DFT results

tetragonal SnSi4Ge5 [I-4m2], neutral F interstitial defect (F_{i}), 30-site supercell, all Δμ = 0 relative to the elemental phases
functional: PBE
defect formation enthalpy ΔH_f: -1.79 eV

SnGeSi2O8 [Imm2]
functional: PBEsol
calculated E_gap: 2.60 eV

rhombohedral Co3FeZr2 [R-3m], substitutional Na impurity at the Zr site (Na_{Zr}), doped with 12.5% sodium
functional: PBEsol
N(E) within ~0.4 eV of E_F: 1.147 states/eV per atom
spin polarization near E_F: -26.81 %
total magnetic moment per cell: 14.08 Bohr magnetons
maximum site-projected spin moment: 2.080 Bohr magnetons

K6MnO4 [P63mc], In substituting for Mn, 1 in 4
functional: PBEsol
remark: doubtful: the moment doesn't fit the electron count, so bands are partly filled on this k-mesh
calculated E_gap (HOMO-LUMO): 0.000 eV